Calculated properties

compound; space group; case; functional; remark; result
Ge2Si5C; Amm2, no. 38; neutral O in an interstitial position, 32-atom cell, from the pure elements; r²SCAN; -; E_form -3.26 eV
CrRu2; Pnma, no. 62; -; MACE-MPA-0 (machine-learned potential); -; B0 284 GPa
ZrPt2S2Se4; Cm, no. 8; 2D sheet, 1 layer; HSE06+D3; -; computed energy band gap 1.58 eV
Cu2ZnGeTe4; I-4; Si substituting for Te, 1 in 16; HSE; doubtful: it includes the strain energy of another functional's geometry; energy of substitution 2.56 eV
LiBeAs; P63mc, no. 186; neutral Be antisite on the Li site, 72-atom cell; r²SCAN; -; "mean radial displacement of the defect's first coordination shell (positive outward) -0.043 angstrom; maximum change in position of a host atom 0.292 angstrom"
MgCu8In3; P3m1, no. 156; Ge atom occupying an In lattice site (next to 12 Cu, 3 In and 1 Mg), 1 in 9; r²SCAN; -; energy of substitution 0.69 eV
NbCo4Al; F-43m, no. 216; Ta atom occupying a Nb lattice site, 1 in 4; HSE; -; "DOS near EF (about ±0.4 eV) 0.249 states/eV per atom; spin polarization P close to the Fermi level -33.83 %; net spin magnetisation per cell 24.39 μB; largest atomic spin magnetic moment 1.970 μB"
arsenic dioxide; -; 2D sheet; DFT-LDA; -; CBM depth below vacuum 5.08 eV
CdPbAsSb; Cc, no. 9; -; GGA-PBEsol; -; DOS near EF (about ±0.4 eV) 0.174 states/eV per atom
Nb2WS5Se; Cm; sheet, 1 layer; r²SCAN; doubtful: it includes the strain energy of another functional's geometry; E_form -1.06 eV per atom
Hf2Te3; R-3, no. 148; Se atom occupying a Te lattice site, 1 in 18; PET-OMAD-S (machine-learned potential); -; energy of substitution -0.72 eV
MnCo8; I4/mmm, no. 139; (0 0 1) face, 3.5 Å film; GGA-PBEsol; -; net magnetization 2.01 μ_B/atom
Ti2RuZn; P4/mmm, no. 123; -; HSE; -; DOS near EF (about ±0.4 eV) 0.314 states/eV per atom
HfSnS2; R-3m, no. 166; neutral S vacancy, 36-atom cell, from the pure elements; GGA-PBEsol; -; E_form 3.68 eV
IrRhAl4; -; (010) slab, about 7 Å thick (on the ordered crystal's own axes), with Co for the outermost Al; HSE; -; net magnetization 0.73 μ_B/atom
BaAu2AlSn; P4/nmm, no. 129; neutral Sn vacancy, 30-atom cell, from the pure elements; optB88-vdW; doubtful: it includes the strain energy of another functional's geometry; E_form 0.48 eV